First-principles data

crystal  system  theory  remark  result
C in place of one Si atom in the top plane of the Si-terminated C49-TiSi2(021) surface  axes a < c < b  rev-vdW-DF2  this method missed its lab check on pure metals; the real surface would probably be partly covered by its own adatoms  ΔE$_f$(C_Si) vs. CH$_4$(g) − 2 H$_2$(g) and solid Si 2.10 eV; E$_{seg}$ (vs. equivalent site 5.4 Å deep, negative when this site is preferred) -0.79 eV
one Ag atom filling a single Nb vacancy 4.1 Å beneath the Si-terminated (10-12) facet of NbSi$_2$  -  r2SCAN+rVV10 on rescaled rev-vdW-DF2 geometries  the same calculation in rev-vdW-DF2 missed its lab check on pure metals  Ag_Nb defect formation energy with chemical potentials from solid Ag and solid Nb 3.88 eV